Computed values

a learned potential, quasi-harmonic to first order, on a structure that the potential relaxed and DFT didn't predicts that tetragonal MgRuSn (space group P4/nmm, tetragonal) has a mean linear thermal expansion at 300 K by a learned potential of 9.9 10⁻⁶/K, a mean linear thermal expansion from 300 to 1000 K by a learned potential of 10.4 10⁻⁶/K, a mean Grüneisen parameter at 300 K by a learned potential of 1.23, a thermal pressure coefficient at 300 K by a learned potential of 2.45 MPa/K, a thermal expansion along a at 300 K by a learned potential of 7.6 10⁻⁶/K and a thermal expansion along b at 300 K by a learned potential of 7.6 10⁻⁶/K.
r2SCAN+rVV10 predicts that monoclinic Cs2KBiBr6 (space group P21/c, monoclinic) has a volume of 39.5 Å³ per atom.
DFT (PBEsol) gives orthorhombic PtOsO4 (space group Cmmm, orthorhombic) a phonon-limited resistivity at 300 K along the best direction of 64.80 μΩ cm, a ratio of the highest to the lowest resistivity by direction of 2.94, a phonon-limited resistivity at 77 K by Ziman's formula of 9.54 μΩ cm, a rise of the phonon-limited resistivity with temperature at 300 K of 0.414 % per K, a Drude lifetime of the electrons at 300 K of 5.8 fs and a plasma energy in PBEsol of 3.02 eV.
r2SCAN+rVV10 gives orthorhombic RbY2CuSe4 (space group Cmcm, orthorhombic) a hole mass in the heaviest direction of 2.43 mₑ, a holes' distance to the next band at their edge of 0.16 eV, an electrons' least distance to the next band, among the states near their edge of 0.00 eV, a holes' least distance to the next band, among the states near their edge of 0.09 eV, a mean mass of the heavier carrier of 0.73 mₑ and a contrast between the electrons' and the holes' directions of 4.4.
an optimally tuned hybrid (PBE-based) predicts that LiCuO2 (space group C2/m) has a tuned share of exact exchange at short range of 18.9 % and a spread of the Wannier function that it's tuned on of 0.88 Å².
r2SCAN meta-GGA predicts that cubic perovskite ScRh3B has a resistivity at 300 K of 27.8 μΩ cm.
r2SCAN meta-GGA gives monoclinic NaSbO2 (space group Cc, monoclinic) a formation energy of -1.58 eV per atom.
r2SCAN+rVV10 gives monoclinic Li3BN2 (space group C2/m, monoclinic) a static dielectric constant of 26.4.
HSE06 hybrid DFT gives tetragonal LiGaSiTe4 (space group I-4, tetragonal) a net magnetic moment of 0.00 μB per atom.
DFT (PBEsol) predicts that Zr3NiO (space group Cmcm) has a rise of pressure for each kelvin at fixed volume and 300 K by PBEsol of 3.97 MPa/K and an absolute value of the change of pressure for each kelvin at fixed volume and 300 K by PBEsol of 3.97 MPa/K.
r2SCAN, averaged at 300 K predicts that LaPSe (space group P21/m) has a mean hole mass of 2.84 mₑ.
r2SCAN+rVV10 gives monoclinic CuZrTe2 (space group Pm, monoclinic) a density of 6.79 g/cm³, an energy above competing phases of 187 meV/atom and a cohesive energy of 4.39 eV/atom.